[HSE06] Hf4CoP (P4/mcc), (101) surface, thickness t = 8.1 Å: computed band-gap energy = 0.0 eV
[HISS] CoNiCu2 (R-3m), (11-20) surface, 7.4 Å film: computed band-gap energy = 0.0 eV
[SCAN+rVV10] niobium monosulfide (NbS) (P-3m1), Mn-on-Nb substitution, on 1 of 18 sublattice sites: mean density of states in a window of roughly ±0.4 eV centred on E_F = 0.545 states/eV per atom, near-E_F spin polarization = -2.14 %, net μ_spin per cell = 4.041 μB, maximum local spin moment = 3.848 μB
[PBEsol] Be3ZnCd2Se3Te3 (P31m): volume per atom = 24 Å³/atom
[r2SCAN] Cu5AlZnGa (Fmm2) (remark: doubtful: it includes the strain energy of another functional's geometry): mixing enthalpy with respect to I4/mmm Cu5Zn2Ga and I4/mmm Cu5Al2Ga = -3.756 meV per atom
[SevenNet-l3i5 (machine-learned potential)] Zn2Hg2S3Se (Pm): G_Hill = 18.07 GPa, Hill Young's modulus E_H = 48.75 GPa, frequency of the highest optical mode at Γ in the computed cell = 285.1 cm^-1, ν_VRH = 0.349, longitudinal wave speed c_L in a polycrystal = 3.583 km/s, v_t (polycrystal) = 1.726 km/s
[HSE06] HfNbSn2S8, neutral S vacancy defect (site 5 of 8) in a sheet, cell size N_atoms = 36 (remark: doubtful): electron work function = 5.4 eV
[MS0] Rh2WO6 (P42/mnm), vanadium-on-W substitution, on 1 of 4 sublattice sites (remark: doubtful: it includes the strain energy of another functional's geometry): substitutional energy = -0.4 eV
[HSE06] CaNi2RuO6 (R3): maximum local spin moment = 1.829 μB
[SG4] TiCoSi (P-62m) (remark: doubtful: the average over energy may be far from the value at the Fermi level itself, and can even change the other way): mean density of states in a window of roughly ±0.4 eV centred on E_F = 0.713 states/eV per atom
[HSE06] Sc3Ga3Al2N8 (P-4), neutral N vacancy defect (next to 1 Al, 2 Ga and 1 Sc), cell size N_atoms = 32 (remark: doubtful: a hybrid seldom loses a moment, so this one has probably kept a false state from its start): computed largest gap near E_F = 1.850 eV, computed energy separation between the highest filled and lowest empty states = 0.000 eV, net μ_spin per cell = 0.000 μB, maximum local spin moment = 0.000 μB
[r²SCAN+SOC] La2Ir3PtSn4 (P-4m2), neutral La vacancy defect, pure-element reservoirs, 30-atom supercell (remark: doubtful: it includes the strain energy of another functional's geometry): ΔE_f = 4.6 eV
[r2SCAN] MnNi3S4 (P-43m), Se-on-S substitution, on 1 of 16 sublattice sites: substitutional energy = 0.4 eV
[r2SCAN] Mg2ZnAs2 (P3m1), Ag-on-Mg substitution (6-fold site), on 1 of 12 sublattice sites: lattice constant a = 4.137 Å, cell length c = 6.765 Å, mean dopant-site bond length (CN = 6) = 2.931 Å, relative change in volume per atom = 0.466 %
[PET-OMat-S (machine-learned potential)] Hf4Ta4GaSi3 (P2): compression modulus = 164 GPa
[PBEsol] Sr2ScRuO6 (R-3), neutral native O interstitial, cell size N_atoms = 30 (remark: not the ground state; doubtful: the moment doesn't fit the electron count, so bands are partly filled on this k-mesh): mean density of states in a window of roughly ±0.4 eV centred on E_F = 0.247 states/eV per atom, near-E_F spin polarization = 32.21 %, net μ_spin per cell = 8.637 μB, maximum local spin moment = 1.524 μB